Simulation summary

Formula; Symmetry; Functional; Bulk modulus B [GPa]
CaPt2ZnGa; P4/nmm; PET-OMat-S (machine-learned potential); 101